At the an independent-particle absorption spectrum (r2SCAN, shifted to HSE06's gap) level, K₃₄Cd₅SiO₂₄ [P31m] shows a refractive-index anisotropy at 589 nm of 0.013, a real part of the complex refractive index at 589 nm of 1.80 and a calculated optical absorption edge minus bandgap of 0.02 eV. According to r2SCAN+rVV10, GeSiAs2 [P63/mmc] has an E_f of -0.06 eV/atom. At the r2SCAN meta-GGA level, lanthanum tantalum oxynitride perovskite [Imma] shows a density of 9.17 g/cm^3, a signed distance to the hull of all other phases (positive above) of 48 meV per atom and an atomization energy per atom of 7.06 eV/atom. According to isotropic Eliashberg theory in PBEsol, Ta2Nb [I4/mmm] has a Tc (isotropic Migdal–Eliashberg) of 8.8 K.